DFT results

We ran r2SCAN+rVV10 on Ir2CuZn in P4mm, No. 99 (-1.5% strain applied along the [100] axis) and found that its volume is 13 Å^3/atom.
We ran PET-MAD-S 1.6 (machine-learned potential) on ordered Mo0.5W1.5Nb in P4/mmm, No. 123 and found that its highest zone-center phonon frequency of the computed cell is 223.4 cm^-1.
When AuBiTe2 in R-3m, No. 166 is calculated with TPSS, the density of electronic states g(E) within roughly 0.2 eV on either side of the Fermi level is 0.378 states/eV per atom and the average Fermi velocity is 8.082 10⁵ m/s.
When LiAlSiSe4 in I-4, No. 82 is calculated with PET-OMat-S (machine-learned potential), the modulus of rigidity (Hill average) is 17.35 GPa, the aggregate Young's modulus Y (VRH) is 42.71 GPa, the stiffness matrix element C11 is 42.52 GPa, the stiffness matrix element C12 is 9.91 GPa, the stiffness matrix element C13 is 23.45 GPa and the stiffness matrix element C33 is 43.91 GPa.
When Rb2AuH in R-3m, No. 166 is calculated with WC, the hole eff. mass (directional harmonic avg.) is 0.528 m_e, the modulus of rigidity (Hill average) is 4.89 GPa, the aggregate Young's modulus Y (VRH) is 13.08 GPa, the stiffness matrix element C11 is 16.23 GPa and the stiffness matrix element C12 is 9.82 GPa.
When CsCl-type PdAl (+1.2% (001) biaxial strain) is calculated with HSE06 hybrid DFT, the density of electronic states g(E) within roughly 0.2 eV on either side of the Fermi level is 0.260 states/eV per atom and the average Fermi velocity is 12.71 10⁵ m/s.
When NbTa2Mo5 in I4/mmm, No. 139 is calculated with r2SCAN+SOC, the density of electronic states g(E) within roughly 0.2 eV on either side of the Fermi level is 0.475 states/eV per atom.
When Mg2NF in R-3m is calculated with HSE06 hybrid DFT, the computed band gap is 2.0 eV.
We ran r2SCAN meta-GGA on SiC in P42/mnm, No. 136 (-0.8% (001) biaxial strain) and found that its ΔE vs. the undeformed cell is 2.183 meV per atom and its average in-plane stress (tensile positive) is -4.007 GPa.
When HfAu3S4 in P-43m, No. 215 is calculated with DFT (PBEsol), the formation energy from the elements is -0.4 eV per atom.
We ran DFT (PBEsol) on InGaAlBAs4 in I-4, No. 82 and found that its formation energy from the elements is -0.1 eV per atom.
When Hg2GeTe4 in I-4, No. 82 is calculated with MACE-MPA-0+D3(BJ) (machine-learned potential), the lowest zone-center optical phonon frequency (negative if imaginary) is 31.64 cm^-1.
When Hf2NbPt in Fm-3m, No. 225 is calculated with r2SCAN+D3(BJ), the volume is 18 Å^3/atom.
We ran r2SCAN meta-GGA on TiV2Mo in F-43m, No. 216 and found that its density of electronic states g(E) within roughly 0.2 eV on either side of the Fermi level is 1.720 states/eV per atom, its average Fermi velocity is 3.653 10⁵ m/s, its orientationally averaged unscreened plasma frequency is 7.194 eV and its direction-averaged ρλ is 4.082 10⁻¹⁶ Ω m².
When Pb3CdSe3Te in R3m, No. 160 is calculated with optB88-vdW, the stiffness matrix element C13 is 34.93 GPa, the stiffness matrix element C33 is 67.57 GPa, the stiffness matrix element C44 is 24.53 GPa, the Poisson's ratio (Hill) is 0.322, the aggregate compressional wave velocity VP is 3.069 km/s and the speed of sound (shear waves, polycrystal) is 1.574 km/s.
We ran r2SCAN meta-GGA on Ba2GeTe2F2 in P-4m2, No. 115 and found that its lowest zone-center optical phonon frequency (negative if imaginary) is 32.94 cm^-1.
When SrH2PbO2BrCl in Cm, No. 8 (+2% strain applied along the [100] axis) is calculated with r2SCAN+SOC, the computed direct band gap is 3.442 eV.
When RbKBaSnI6 in R3 is calculated with HSE06 hybrid DFT, the hole eff. mass (directional harmonic avg.) is 1.153 m_e, the modulus of rigidity (Hill average) is 4.22 GPa, the aggregate Young's modulus Y (VRH) is 11.46 GPa, the stiffness matrix element C11 is 20.44 GPa, the stiffness matrix element C12 is 12.47 GPa and the stiffness matrix element C13 is 11.06 GPa.
We ran B3LYP on CaCoS2O8 in C2/m, No. 12 and found that its lowest zone-center optical phonon frequency (negative if imaginary) is 54.75 cm^-1.
When ordered Mg0.25Cd0.25Hg0.5S in I-42m, No. 121 is calculated with r2SCAN meta-GGA (remark: without LO-TO splitting), the top zone-centre optical mode is 334 cm^-1.
Experiment gives CuSbS2 (Pnma) a band gap of 1.5 eV (approximate). When chalcostibite CuSbS2 in Pnma, No. 62 is calculated with r2SCAN meta-GGA, the computed band gap is 1.0 eV.
We ran MACE-MPA-0 (machine-learned potential) on Hf3Ru2Au in P4/mmm, No. 123 (fixed Hf3Ru2Cu cell) and found that its lowest zone-center optical phonon frequency (negative if imaginary) is 52.86 cm^-1.
We ran vdW-DF2 on MgZn3O4 in P-4m2 (+3% biaxial strain in the (001) plane) and found that its ΔE vs. the undeformed cell is 7.056 meV per atom and its average in-plane stress (tensile positive) is 2.930 GPa.
When chalcopyrite MgSnAs2 in I-42d, No. 122 is calculated with PET-OMAD-S (machine-learned potential), the K0 is 49 GPa.
We ran PET-OMat-S (machine-learned potential) on BaPt2Cu3 in P6/mmm, No. 191 (remark: without LO-TO splitting) and found that its top zone-centre optical mode is 214 cm^-1.
When CaF2 in Pnnm, No. 58 is calculated with HSE06 hybrid DFT (remark: doubtful: it includes the strain energy of another functional's geometry), the energy relative to the fluorite phase is 48.91 meV per atom.
When Mg4MnSe2Te3 in Imm2, No. 44 (fixed Cd4MnSe2Te3 cell) is calculated with PBEsol+DMFT, the largest long-lived d-shell local moment in the paramagnetic state is 4.842 μB and the highest instantaneous on-site magnetic moment of the d electrons is 4.859 μB.
When Al5PSb4 in I-4 is calculated with DFT (PBEsol), the hole eff. mass (directional harmonic avg.) is 0.234 m_e, the modulus of rigidity (Hill average) is 31.58 GPa, the aggregate Young's modulus Y (VRH) is 80.44 GPa, the stiffness matrix element C11 is 94.94 GPa and the stiffness matrix element C12 is 37.86 GPa.
When LaOF in P4/nmm (on the lattice of PrOF) is calculated with r2SCAN meta-GGA, the lowest zone-center optical phonon frequency (negative if imaginary) is 108.4 cm^-1.
We ran r2SCAN meta-GGA on ordered Ba0.25Sr0.75O in Pm-3m, No. 221 (-1% (001) biaxial strain) and found that its lowest zone-center optical phonon frequency (negative if imaginary) is 69.46 cm^-1.
We ran HSE06 hybrid DFT on MgY2ScAs in P4/mmm, No. 123 and found that its density of electronic states g(E) within roughly 0.2 eV on either side of the Fermi level is 0.726 states/eV per atom, its modulus of rigidity (Hill average) is 36.57 GPa, its aggregate Young's modulus Y (VRH) is 90.38 GPa, its stiffness matrix element C11 is 142.6 GPa, its stiffness matrix element C12 is 9.56 GPa and its stiffness matrix element C13 is 17.80 GPa.
When YSc2InN4 in I-4m2, No. 119 is calculated with EV93, the hole eff. mass (directional harmonic avg.) is 0.430 m_e.